## HfB$_2$ (P6/mmm), AlB$_2$-type, uniaxial tension along [2$\bar{1}$$\bar{1}$0], other stress components relaxed
DFT-r2SCAN results
remark: not checked against measurements; approximate; only a few wavevectors were tested
ideal strength (true stress, limited by elastic instability): 45.5 GPa
relative elongation ΔL/L$_0$ at the first loss of stability: 10.9 %

## RuSi (Pm-3m), under a constant hydrostatic pressure of 8 GPa, in shear on (110) along [001], other stresses relaxed, stress and strain counted from the hydrostatic state
DFT-r2SCAN results
remark: not checked against measurements; approximate; only a few wavevectors were tested
true stress at the onset of the first instability (soft phonon mode): 13.7 GPa
engineering shear strain at the onset of instability: 12.8 %